Computed values

freestanding (101)-oriented rutile GeO2 (P42/mnm) film 6 cation layers thick, cell: 2×1, cell area: 46 Å², HCl uptake: 2 per face per cell
functional: one-shot HSE06 on r²SCAN+rVV10 orbitals and geometries
remark: not checked against measurements
surface energy per unit area (mean of both faces, relative to the crystal and free HCl at 0 K): 0.72 J/m²
ΔE vs. bulk rutile (P42/mnm) + free HCl at 0 K: 174.2 meV per cation
adsorption energy per HCl relative to the bare film (negative if favorable): -1.271 eV